Computed values

* wurtzite ZnO in P6_3mc, No. 186, S–F complex (S_O–F_O), charge +1: r2SCAN meta-GGA (remark: such values missed their lab check, which had only other elements) initial-state shift in Zn 2p core-electron binding energy (ΔCEBE) from its perfect-crystal value, for a single atom 1.5 Å from the defect center 1.37 eV, initial-state shift in Zn 2p core-electron binding energy (ΔCEBE) from its perfect-crystal value, for a single atom 2.4 Å from the defect center 0.87 eV, initial-state shift in Zn 2p core-electron binding energy (ΔCEBE) from its perfect-crystal value, for a single atom 2.6 Å from the defect center 0.92 eV, initial-state shift in Zn 2p core-electron binding energy (ΔCEBE) from its perfect-crystal value, for a single atom 2.7 Å from the defect center 0.93 eV, ΔE_B(Zn 2p) relative to the perfect crystal (initial state, mean of 2 atoms 3.4 Å from the defect centre) 0.78 eV, initial-state shift in Zn 2p core-electron binding energy (ΔCEBE) from its perfect-crystal value, for a single atom 3.6 Å from the defect center 0.87 eV